DFT-LDA run on triclinic iridium ditelluride, As substituting for Te (site 3 of 5), site fraction 1/30 (remark: doubtful: it includes the strain energy of another functional's geometry) finished: substitution energy E_sub = 0.20 eV
r2SCAN+rVV10 run on diindium pentatelluride (#1), C substituting for In (site 2 of 2), site fraction 1/8 (remark: doubtful: it includes the strain energy of another functional's geometry) finished: substitution energy E_sub = 5.13 eV
DFT (PBEsol) run on ordered Sn0.2Ge0.2Si0.6 (#166), Sb substituting for Sn, site fraction 1/6 (remark: doubtful: it relaxed to a cell whose proportions differ from the given one's by over 8%) finished: substitution energy E_sub = 0.48 eV
GAM run on Ni4Pt3Co2Fe3 (#25), Ga substituting for Ni (next to 4 Fe, 2 Ni and 6 Pt), site fraction 1/16 (remark: doubtful: it includes the strain energy of another functional's geometry) finished: substitution energy E_sub = -0.99 eV
DFT-LDA run on enargite (Cu3AsS4), Co substituting for As, site fraction 1/4 (remark: doubtful: it includes the strain energy of another functional's geometry) finished: substitution energy E_sub = -0.42 eV
DFT (PBEsol) run on CdPb4Se2Te3 (#8), I substituting for Se (next to 3 Cd and 3 Pb), site fraction 1/6 finished: substitution energy E_sub = 0.22 eV
DFT (PBEsol) run on AgIr3La2Sb4 (#115), Pt substituting for Ir (4-fold site), site fraction 1/12 finished: substitution energy E_sub = -1.07 eV
r2SCAN meta-GGA run on SnCuBa (#194), Au substituting for Cu, site fraction 1/8 finished: substitution energy E_sub = -1.02 eV
DFT-LDA run on hexagonal gallium telluride (#194), Mg substituting for Te, site fraction 1/16 (remark: doubtful: it includes the strain energy of another functional's geometry) finished: substitution energy E_sub = 1.87 eV
PET-OMAD-S (machine-learned potential) run on ordered In0.5Al0.5P (#6), Se substituting for P (site 1 of 6), site fraction 1/12 finished: substitution energy E_sub = -0.39 eV
DFT (PBEsol) run on Pd7MgTe2 (#69), Br substituting for Te, site fraction 1/6 finished: substitution energy E_sub = 1.26 eV
PET-MAD-S 1.6+D3(BJ) (machine-learned potential) run on ordered MgSn0.5Si0.5As2 (#82), In substituting for Mg (site 2 of 2), site fraction 1/10 finished: substitution energy E_sub = 0.75 eV
HSE06 hybrid DFT run on Yb2CN2O2 (#164), S substituting for N, site fraction 1/8 (remark: doubtful: it includes the strain energy of another functional's geometry) finished: substitution energy E_sub = -0.45 eV
DFT (PBEsol) run on ordered In0.4Al0.6P0.4As0.6 (#8), Si substituting for P (next to 4 Al), site fraction 1/6 (remark: doubtful) finished: substitution energy E_sub = 1.95 eV
AM05 run on GaMnGe (#129), Re substituting for Mn, site fraction 1/8 (remark: doubtful: it includes the strain energy of another functional's geometry) finished: substitution energy E_sub = -0.07 eV
r2SCAN+SOC run on Au5InGe (P4/mmm), Si substituting for In, 1 in 4 (remark: doubtful: it includes the strain energy of another functional's geometry) finished: substitution energy E_sub = 1.19 eV
DFT (PBEsol) run on Sn2NiCa2 (#12), Al substituting for Sn (9-fold site), site fraction 1/12 finished: substitution energy E_sub = 1.04 eV
SevenNet-0 (machine-learned potential) run on ZB indium arsenide, Au substituting for In, site fraction 1/16 finished: substitution energy E_sub = 0.48 eV
r2SCAN+D4 run on InClBr2 (#1), Se substituting for Cl (site 2 of 2), site fraction 1/8 (remark: doubtful: it includes the strain energy of another functional's geometry) finished: substitution energy E_sub = 2.37 eV
r2SCAN meta-GGA run on Ag2CdZn3Ga2S8 (P1), Cl substituting for S (site 2 of 8), 1 in 16 finished: substitution energy E_sub = 1.25 eV
PET-OMat-S (machine-learned potential) run on beta-Nb2C (P-31m), Ti substituting for Nb, 1 in 18 finished: substitution energy E_sub = -0.36 eV
HSE06 hybrid DFT run on Ga2Se2Te (#109), As substituting for Te, site fraction 1/6 finished: substitution energy E_sub = 1.33 eV
DFT (PBEsol) run on Fe4EuP12 (#204), Co substituting for Fe, site fraction 1/8 finished: substitution energy E_sub = -0.53 eV
DFT-LDA run on V7Ge (Pm-3), Si substituting for Ge, 1 in 4 (remark: doubtful: it includes the strain energy of another functional's geometry) finished: substitution energy E_sub = -0.43 eV